Calculated properties

formula	symmetry	case	functional	isotropic ¹³C hyperfine coupling constant [MHz]	b(¹³C) (where A∥ = a + 2b) [MHz]	Voronoi atomic spin population ρ [electrons]	s contribution to the site's PAW-sphere spin magnetisation [electrons]	site-projected net spin of p character (PAW sphere) [electrons]
4H-SiC	P63mc	Ga-B pair (Ga_Si–B_C), 4H polytype, charge -1, spin 1/2, on the hexagonal site of Si and the quasi-cubic site of C, about Cs symmetry, nucleus: C with 4 Si at 1.88 to 1.90 Å, 2.99 Å from the atom with the most spin	HSE	13.4	3.59	0.034	0.002	0.019
diamond (C)	-	Mo at a substitutional site, charge +1, spin 1/2, about C2v symmetry, nucleus: C with 3 C at 1.50 to 1.52 Å and 1 Mo at 1.85 Å, 1.85 Å from the atom with the most spin, mean of 2 alike	HSE	-14.1	-0.80	0.014	-0.002	-0.013